Computed values

* the gas-phase dissociation MnCp(CO)(PH3) → Mn(CO)(PH3) + Cp: PBE0-D3(BJ)//ωB97X-D3(BJ) (remark: not checked against measurements; a ground state's spin is unsure) bond dissociation energy at 0 K 3.50 eV
* gas-phase dissociation Te(NEt2)(OH) → Te(OH) + NEt2: ωB97M-V//ωB97X-D3(BJ) (remark: not checked against measurements) bond dissociation energy at 0 K 1.92 eV
* gas-phase dissociation LaCp2(SH) → LaCp(SH) + Cp: r2SCAN-D4//ωB97X-D3(BJ) (remark: not checked against measurements) bond dissociation energy at 0 K 4.19 eV
* gas-phase dissociation P(NH2)(NHtBu)2 → P(NH2)(NHtBu) + NHtBu: r2SCAN-D4//ωB97X-D3(BJ) (remark: not checked against measurements) bond dissociation energy at 0 K 2.94 eV
* gas-phase dissociation ScCl2(OSiMe3) → ScCl(OSiMe3) + Cl: PBE0-D3(BJ)//ωB97X-D3(BJ) (remark: not checked against measurements) bond dissociation energy at 0 K 5.21 eV
* gas-phase dissociation ZrH(vinyl)3 → ZrH(vinyl)2 + C2H3: PBE0-D3(BJ)//ωB97X-D3(BJ) (remark: not checked against measurements) bond dissociation energy at 0 K 3.37 eV
* gas-phase dissociation Ni(EtCp)H → Ni(EtCp) + H: CCSD(T)//ωB97X-D3(BJ) (remark: not checked against measurements) bond dissociation energy at 0 K 2.83 eV
* gas-phase dissociation Si(nBu)Cl3 → Si(nBu)Cl2 + Cl: CCSD(T)//ωB97X-D3(BJ) (remark: not checked against measurements) bond dissociation energy at 0 K 4.82 eV
* gas-phase dissociation RuH(iPr-amd)(CO)2 → RuH(CO)2 + iPr-amd, iPr-amd: N,N'-diisopropylacetamidinato: B2GP-PLYP-D3(BJ)//ωB97X-D3(BJ) (remark: not checked against measurements) bond dissociation energy at 0 K 4.70 eV
* the gas-phase dissociation TaCl4(Me-amd) → TaCl3(Me-amd) + Cl, Me-amd: N,N'-dimethylacetamidinato: r2SCAN-D4//ωB97X-D3(BJ) (remark: not checked against measurements) bond dissociation energy at 0 K 4.06 eV
* gas-phase dissociation RhCp(vtms) → Rh(vtms) + Cp, vtms: vinyltrimethylsilane: r2SCAN-D4//ωB97X-D3(BJ) (remark: not checked against measurements) bond dissociation energy at 0 K 3.63 eV
* the gas-phase dissociation CoF(iPr-amd) → Co(iPr-amd) + F, iPr-amd: N,N'-diisopropylacetamidinato: B2GP-PLYP-D3(BJ)//ωB97X-D3(BJ) (remark: not checked against measurements; spin-contaminated; an electronic state is unsure) bond dissociation energy at 0 K 6.02 eV